Simulation summary

At the vdW-DF-cx level, As_Sb in CaZn2Sb2 (P-3m1) (1/12 substitution) shows a near-Fermi-level density of states (DOS, window half-width ≈ 0.4 eV) of 0.037 states/eV per atom.